Simulation summary

Calculations on an Y(Hf) center in HfNb2C2 (C2/m) (substituted fraction x = 1/7) with PBEsol yield a density of states within about 0.4 eV of the Fermi level of 0.358 states/eV per atom.

With TASK, we obtain for Ru2TaVO8 (Imm2) a density of states within about 0.4 eV of the Fermi level of 0.401 states/eV per atom.

Calculations on Sc2PdAg (Fm-3m) with optB88-vdW yield a density of states within about 0.4 eV of the Fermi level of 0.862 states/eV per atom.

Calculations on a neutral Va(Ge) center (site 3 of 3) in Ca2Cu3ZnGe4 (P-4m2) (30-atom supercell) with r2SCAN+D3(BJ) yield a density of states within about 0.4 eV of the Fermi level of 0.363 states/eV per atom.

Calculations on a Cd(Au) center in Sr2AuGa4Ge3 (P-4m2) (substituted fraction x = 1/4) with HSE06 yield a density of states within about 0.4 eV of the Fermi level of 0.269 states/eV per atom.

Calculations on a neutral Va(V) center (site 1 of 2) in Ta2WV3C6 (C2/m) (24-atom supercell) with BLYP yield a density of states within about 0.4 eV of the Fermi level of 0.450 states/eV per atom.

Calculations on Ta substituting for Zr in ZrTiMo2C4 (P-1) (1 in 4) with r2SCAN+SOC yield a density of states within about 0.4 eV of the Fermi level of 0.303 states/eV per atom.

Calculations on LiMgLa2Rh2Si4 (C222) with HSE03 yield a density of states within about 0.4 eV of the Fermi level of 0.511 states/eV per atom, a highest zone-centre vibration of the computed cell of 465.8 cm⁻¹ and an energy of mixing from MgLaRhSi2 and LiLaRhSi2 in the I-4m2 structure of 14.24 meV/atom.

With GFN1-xTB (tight binding), we obtain for a B(Si) center (next to 6 Si) in ordered Ge0.125Si0.875 (R-3m) (substituted fraction x = 1/28) a density of states within about 0.4 eV of the Fermi level of 0.729 states/eV per atom.

With v2-sregTM, we obtain for Pb substituting for Ta in 1T-TaS2 (P-3m1) (25% Pb) a density of states within about 0.4 eV of the Fermi level of 0.304 states/eV per atom.

With PBEsol, we obtain for AuSn3Sb2 (I4/mmm) a density of states within about 0.4 eV of the Fermi level of 0.459 states/eV per atom.

With HISS, we obtain for an As(Si) center in Nb2Cr3Si (P63/mmc) (substituted fraction x = 1/6) a density of states within about 0.4 eV of the Fermi level of 0.309 states/eV per atom.